Computed values

wurtzite aluminum nitride in P63mc, substitutional Ta impurity at the Al site, N↑ − N↓ equivalent to 0 μB at q = +2 and 1 μB at q = +1; HSE06 + one-dimensional multiphonon theory (remark: from an extrapolated curve; other routes probably dominate; such values missed their lab check badly, and real capture can be far faster); σn(T = 300 K) for direct multiphonon capture of an electron at a defect of charge +2: 1.2e-20 cm²; σn(T = 150 K) for direct multiphonon capture of an electron at a defect of charge +2: 6.9e-21 cm²; σn(T = 450 K) for direct multiphonon capture of an electron at a defect of charge +2: 3.5e-20 cm²; electron capture coefficient Cn at 300 K by direct multiphonon capture, initial charge state +2: 2.6e-13 cm³/s; Eσ for electron capture near 300 K, initial charge state q = +2: 0.05 eV
fluorinated monoclinic HfO2(-111), with 18.3 F per nm², reaction Hf(CF3COO)3* + F* + CF3COOH(g) → Hf(CF3COO)4* + HF(g) at a top Hf atom (originally bonded to 6 F; already out on the surface, 6.3 Å from its lattice site), in a rebuilt form of the surface, 1.31 nm² cell; ωB97M-V//r²SCAN+rVV10 (remark: not checked against measurements; crowded by its periodic images; includes a rearrangement of the surface; the surface has many rebuilt forms, and lower ones may exist; the surface is metastable, as it has a lower form); reaction energy ΔE for taking up the ligand: -0.68 eV
Al(C2H5)2(EtCp) adsorbed on Al-terminated Ni2Al3(10-11); optB88-vdW//rev-vdW-DF2 (remark: the same calculation in rev-vdW-DF2 missed its lab check; an adsorbate's ring lies on the surface, and has nearly left its metal); surface binding energy of the adsorbate, Eb (negative if bound): -2.19 eV; ΔEf (vs. Al(s), CH4(g), H2(g)): 7.31 eV
Σ19 (331)[1-10] symmetric tilt grain boundary in fcc Ir, elongated perpendicular to the interface at 0 K, in-plane lattice constrained, 28-site bicrystal, least width 2.7 Å, interfaces separated by 13 Å, 450 eV cutoff; RPBE (remark: not checked against measurements; usually a few % past an instability); maximum normal stress in a first-principles tensile test: 30.3 GPa